DFT results

Compound; Symmetry; Theory; Inverse screening length [Å⁻¹]
carborundum; No. 61; a fit to the RPA's screening (on r²SCAN's bands); 1.41